Simulation summary

LDA run on SbI4 (space group Imma) (remark: doubtful) finished: N(E) within ~0.4 eV of EF = 0.668 states/eV per atom